Computed values

Compound & Symmetry & System & Theory & Remark & Result \\
\hline
FeCrW2 & Fm-3m & - & v2-sregTM & doubtful & average electron speed at the Fermi level 3.258 10⁵ m/s \\
Zn2Cd3Se2Te3 & R3m & - & PET-OMAD-S (machine-learned potential) & - & wavenumber of the lowest-lying optical phonon at the Brillouin zone centre (negative if imaginary) 24.40 cm^-1; isotropic average of the lattice thermal conductivity tensor at 300 K 2.450 W/(m K); phonon thermal conductivity perpendicular to the c-axis at 300 K 2.600 W/(m K); mean κ_lat of the monoisotopic crystal at T = 300 K 2.479 W/(m K) \\
IrTeCl & P3m1 & - & rev-vdW-DF2 & - & bulk modulus B 39 GPa \\
AlGa3AsSb3 & P3m1 & -1% axial strain in the [11-20] direction & hybrid DFT (HSE06) & - & E_strained − E_unstrained 0.795 meV/atom; σ (uniaxial, tension positive) -0.941 GPa \\
Mg2SeS & P4/nmm & 2 + 2 superlattice & DFT-PBEsol & - & isotropic average of the lattice thermal conductivity tensor at 300 K 7.832 W/(m K); phonon thermal conductivity perpendicular to the c-axis at 300 K 8.576 W/(m K); lattice thermal conductivity in the c direction at 300 K 6.345 W/(m K); mean κ_lat of the monoisotopic crystal at T = 300 K 8.020 W/(m K) \\
TiTaRuAl5 & P4/mmm & - & SevenNet-l3i5 (machine-learned potential) & without LO-TO splitting & top zone-centre optical mode 346 cm^-1 \\
In3Al3As2Sb4 & P3m1 & on the lattice of In3Al3P2Sb4 & PET-MAD-S 1.6 (machine-learned potential) & - & wavenumber of the lowest-lying optical phonon at the Brillouin zone centre (negative if imaginary) 24.38 cm^-1 \\
MgCa2Te3 & P-3m1 & - & GW (G₀W₀@LDA) & - & calculated band-gap energy 2.76 eV \\
discandium carbide (Sc2C) & P-3m1 & - & hybrid DFT (HSE06) & - & electronic DOS in a window of about ±0.2 eV centered on the Fermi energy 0.530 states/eV per atom; average electron speed at the Fermi level 2.731 10⁵ m/s \\
Zn3PtBa & I4mm & - & hybrid DFT (HSE06) & - & enthalpy of formation -0.45 eV atom⁻¹ \\
GeSi7 & I-42m & biaxial ε_∥ = +2%, (001) plane & GFN1-xTB (tight binding) & - & cell volume per atom 22.8 Å³/atom \\
V2ZrBaO8 & P-3m1 & - & DFT (r2SCAN) & - & wavenumber of the lowest-lying optical phonon at the Brillouin zone centre (negative if imaginary) 20.19 cm^-1 \\
TaNbSiC3 & P3m1 & - & HISS & - & electronic DOS in a window of about ±0.2 eV centered on the Fermi energy 0.306 states/eV per atom; G_H 94.90 GPa; Hill-averaged Young's modulus 249.8 GPa; C11 407.5 GPa; C12 130.9 GPa; C13 134.3 GPa \\
pyrite-type SiN2 & - & -2% axial strain in the [111] direction & hybrid DFT (HSE06) & - & calculated direct gap E_g,dir 7.288 eV \\
Ni4MnSc & F-43m & - & HSE03 & - & electronic DOS in a window of about ±0.2 eV centered on the Fermi energy 0.422 states/eV per atom; spin polarisation of the electronic states near the Fermi level -46.04 %; largest atomic spin magnetic moment 4.347 μB \\
ZnHg2Cd2S5 & I-4m2 & (001) biaxial strain, ε_∥ = -1.5%, ε_⊥ = 0 & hybrid DFT (HSE06) & - & calculated band-gap energy 1.54 eV \\